Q: What does r2SCAN+rVV10 give for the reaction [C5H7O2]* + Mo(MeCp)(CO)2(NO) → [C5H7O2]Mo(MeCp)(CO)(NO)* + CO (Mo(MeCp)(CO)2(NO) = dicarbonyl(methylcyclopentadienyl)(nitrosyl)molybdenum) at a full inhibitor layer of acetylacetone (enol) (bound by Hacac → C5H7O2* + ½ H2; 3.4 per nm²), less one molecule per cell, on bare TiN(100) surface (1.78 nm² cell) (remark: not checked against measurements; an unconfirmed saddle)?
A: The saddle-point energy relative to the isolated reactants is 1.40 eV and the ΔE‡ (from the adsorbed state) is 1.99 eV.

Task: estimate the rev-vdW-DF2//r2SCAN+rVV10 result for the reaction Ru(tmm)(CO)3 → Ru(tmm)(CO)2* + CO (Ru(tmm)(CO)3 = tricarbonyl(trimethylenemethane)ruthenium) at a full inhibitor layer of 1,3-dimethylimidazol-2-ylidene (bound by IMe + H* → C5H9N2*; 0.7 per nm²) on OH-terminated amorphous SiO2 (4.1 OH nm⁻²) (1.45 nm² cell) (remark: not checked against measurements; from a constrained structure, not a true saddle; one patch of a glass that a learned potential made; the slab has a lower form).
Answer: saddle-point energy relative to the isolated reactants 1.04 eV, ΔE‡ (from the adsorbed state) 1.67 eV and ΔETS, inhibited minus uninhibited surface, each at its best site -0.05 eV

Task: estimate the r2SCAN+rVV10 result for the reaction [C4H10N]* + Hf(NMe2)4 → NMe2* + [C4H10N]Hf(NMe2)3 (Hf(NMe2)4 = tetrakis(dimethylamido)hafnium) at a full inhibitor layer of butylamine (bound by BuNH2 → C4H10N* + ½ H2; 6.1 per nm²) on clean tungsten (110) surface (1.48 nm² cell) (remark: not checked against measurements; an inhibitor lifts off the surface, over an unknown barrier; from a constrained structure, not a true saddle).
Answer: saddle-point energy relative to the isolated reactants 6.95 eV and ΔE‡ (from the adsorbed state) 7.55 eV

Q: What does HSE06-D3(BJ)//r2SCAN+rVV10 give for the reaction Hf(NEtMe)4 → HfC12H32N4(H)* (in which the surface's O-H bond parts, with what it took from the surface in brackets; Hf(NEtMe)4 = tetrakis(ethylmethylamido)hafnium) at a full inhibitor layer of (dimethylamino)trimethylsilane (bound by SiMe3(NMe2) + H* → SiC3H9* + C2H7N; 2.5 per nm²), less one molecule per cell, on amorphous HfO2 with 6.7 OH per nm² (1.19 nm² cell) (remark: not checked against measurements; one patch of a glass that a learned potential made)?
A: The saddle-point energy relative to the isolated reactants is -0.57 eV and the ΔETS, inhibited minus uninhibited surface, each at its best site is 1.18 eV.

Q: What does rev-vdW-DF2//r2SCAN+rVV10 give for the reaction Ru(EtCp)2 → C14H17Ru* + H* (by C-H scission; Ru(EtCp)2 = bis(ethylcyclopentadienyl)ruthenium) at a full inhibitor layer of butanal (bound by butanal → C4H7O* + ½ H2; 3.8 per nm²), less one molecule per cell, on clean ruthenium (0001) surface (1.57 nm² cell) (remark: not checked against measurements; the inhibitors move aside, over an unknown barrier)?
A: The saddle-point energy relative to the isolated reactants is -0.26 eV, the ΔE‡ (from the adsorbed state) is 0.56 eV, the ΔETS, inhibited minus uninhibited surface, each at its best site is 1.58 eV and the ΔE, separated reactants → adsorbed products is -0.95 eV.

Q: What does rev-vdW-DF2//r2SCAN+rVV10 give for the reaction O-H* + HfCp(OMe)3 → O-Hf(OMe)3* + CpH (HfCp(OMe)3 = (cyclopentadienyl)trimethoxohafnium) on native oxide of molybdenum, modeled as amorphous MoO3 with 4.1 OH per nm² (1.46 nm² cell) (remark: r2SCAN+rVV10 missed its lab check on barriers; one patch of a glass that a learned potential made)?
A: The saddle-point energy relative to the isolated reactants is -0.79 eV.

Task: estimate the optB88-vdW//r2SCAN+rVV10 result for the reaction O-H* + HfCl4 → O-HfCl3* + HCl at a full inhibitor layer of butylphosphonic acid (bound by BuPO3H2 + OH* → PC4H10O3* + H2O; 4.7 per nm²), less one molecule per cell, on amorphous Ta2O5 with 4.7 OH per nm² (1.27 nm² cell) (remark: not checked against measurements; an unconfirmed saddle; one patch of a glass that a learned potential made; the reference layer relaxed to a lower form; the slab has a lower form).
Answer: saddle-point energy relative to the isolated reactants 0.54 eV, ΔE‡ (from the adsorbed state) 2.19 eV and ΔETS, inhibited minus uninhibited surface, each at its best site 1.87 eV

Task: estimate the rev-vdW-DF2//r2SCAN+rVV10 result for the reaction MoO2Cl2 → MoO2Cl2* (between the inhibitors) at a full inhibitor layer of ethanethiol (bound by EtSH → C2H5S* + ½ H2; 5.9 per nm²) on bare Mo(110) (1.54 nm² cell) (remark: not checked against measurements; the inhibitors move aside, over an unknown barrier; the top may be a constrained point on the way into the layer).
Answer: saddle-point energy relative to the isolated reactants -0.04 eV

Task: estimate the rev-vdW-DF2//r2SCAN+rVV10 result for the reaction O-H* + MoO2Cl2 → O-MoO2Cl* + HCl at a full inhibitor layer of hexamethyldisilazane (bound by SiMe3(NHSiMe3) + H* → SiC3H9* + SiC3H11N; 2.7 per nm²) on OH-terminated amorphous Al2O3 (7.2 OH nm⁻²) (1.11 nm² cell) (remark: not checked against measurements; from a constrained structure, not a true saddle; one patch of a glass that a learned potential made; the products lie above the transition state; the slab has a lower form).
Answer: saddle-point energy relative to the isolated reactants 0.12 eV

Q: What does optB88-vdW//r2SCAN+rVV10 give for the reaction [C2H3O2]* + HfCl4 → Cl* + [C2H3O2]HfCl3* at a full inhibitor layer of acetic acid (bound by AcOH + OH* → C2H3O2* + H2O; 5.7 per nm²) on wurtzite-structure (B4) CoO(0001) with 5.7 bridging OH per nm², standing in for the native oxide of cobalt (1.40 nm² cell) (remark: not checked against measurements; a higher saddle may lie on the way; an unconfirmed saddle; this method nearly closes the oxide's gap)?
A: The saddle-point energy relative to the isolated reactants is -0.22 eV and the ΔE‡ (from the adsorbed state) is 0.31 eV.

Task: estimate the PBE0-D3(BJ) on r2SCAN+rVV10 geometries result for the reaction Si-O + H2 → Si-H + H-O of one molecule with one Si-O bond in organosilicate glass (SiCOH) with CH2 as a quarter of its bridges (modelled as Si32C16O48H32) (at one 1.62 Å bond picked for a low product, with the attacked Si bonded to 4 O, and the leaving O to 2 Si at an angle of 162° to the bond) (remark: barely checked against measurements; the glass is a bond-switching model; probably about 0.2 eV too low, to judge by coupled cluster on molecules).
Answer: TS energy (relative to the isolated molecule and bare glass) 2.35 eV and activation energy Ea from the lowest-energy pre-reaction state at the bond 2.45 eV

Q: What does HSE06-D3(BJ)//r2SCAN+rVV10 give for the reaction NH2* + butanal → N=C4H8* + H2O on AlN(0001) surface terminated by NH2 on three quarters of the top Al and by NH3 on the remaining quarter (1.00 nm² cell) (remark: r2SCAN+rVV10 missed its lab check on barriers; a higher saddle may lie on the way; a lower path may exist; other bonds change too; the polar slab has an unscreened field)?
A: The saddle-point energy relative to the isolated reactants is 1.56 eV.